Computed values

Compound; Symmetry; System; Functional; Remark; Result; measured
ZrSnS3Se; P3m1; substitutional P on the S site (P(S)) (site 2 of 3), 1 out of 12; PBE0; doubtful: the k-mesh, or the interpolation on it, may be too coarse; "calculated largest energy gap near the Fermi level 0.829 eV; calculated energy gap between occupied and unoccupied states 0.612 eV; total magnetic moment per cell 1 μ_B; largest single-site spin moment (m_max) 0.142 μ_B"; -
Pb2HfTiO6; Pmm2; substitutional Cl on the O site (Cl(O)) (next to 1 Hf and 1 Ti), with 16.7% chlorine; DFT-PBE; -; "cell parameter a 4.046 Å; b-axis lattice constant 10.04 Å; cell parameter along the c axis 4.046 Å; doped-site bond distance d_avg, averaged over the 2 nearest neighbours 2.875 Å; atomic volume change ΔΩ/Ω0 18.06 %"; -
W3MoS4Te2Se2; Pm; -; HSE06@PBE; -; calculated energy band gap 1.13 eV; -
cubic CsPbCl3; Pm-3m; -; DFT (LDA); -; "mass density 4.379 g cm⁻³; average distance from each atom to its closest neighbor 2.995 Å; cell parameter a 5.532 Å; mean bond length at the Cl site for 2-fold coordination 2.766 Å"; density = 4.168 g/cm³ (cubic perovskite, 323 K, X-ray density), a = 5.605 Å (cubic)
LaRu2P2; I4/mmm; (101) surface plane, d_slab = 11.4 Å; DFT-r2SCAN; -; electronic density of states near the Fermi level (within about 0.2 eV) 0.636 states/eV per atom; -
Zr2Co2In; P4/mbm; -; PET-OMat-S (machine-learned potential); -; ΔEf -0.37 eV atom⁻¹; -
HfTiBN; R3m; neutral Ti vacancy, 28-atom cell, from the pure elements; DFT-PBEsol; -; formation energy 4.65 eV; -
KLi4NbO5; P-1; neutral O monovacancy (V(O)) (site 3 of 5), 44-atom simulation cell; DFT-r2SCAN; -; "average outward displacement of the defect's nearest neighbors 0.054 Å; maximum host-atom displacement 0.143 Å"; -
K2S; Fm-3m; neutral interstitial Li atom (Li(i)), 24-atom simulation cell; TPSS; doubtful; "total magnetic moment per cell 0.421 μ_B; largest single-site spin moment (m_max) 0.006 μ_B"; -
CV2; Pbcn; (010) surface plane, d_slab = 5.7 Å; PET-OMAD-S (machine-learned potential); -; surface energy γ 3.48 J m⁻²; -
ZrSiN2O; Cc; (010) surface, 5.7 Å film; DFT-PBE; -; electron affinity 3.77 eV; -
Al2SeS; R3m; neutral antisite Se on the S sublattice (Se(S)) (site 2 of 2), 32-atom simulation cell; PBE+D3(BJ); -; "average outward displacement of the defect's nearest neighbors 0.045 Å; maximum host-atom displacement 0.046 Å"; -
WS2; -; Te substituting for S in a sheet, 1 in 24; DFT-PBE; doubtful; E_vac − E_VBM 5.59 eV; -
MoSeTe; R3m; sheet, 2 monolayers; HSE06@PBE; -; calculated energy band gap 1.16 eV; -
ZrSn2S6; C2/m; sheet, 1 layer; PBE+D3(BJ); -; cleaving energy 0.33 J m⁻²; -
MnP-type NiSi; Pnma; (001) surface plane, d_slab = 11.3 Å; DFT-r2SCAN; doubtful: it includes the strain energy of another functional's geometry; surface energy γ 2.05 J m⁻²; -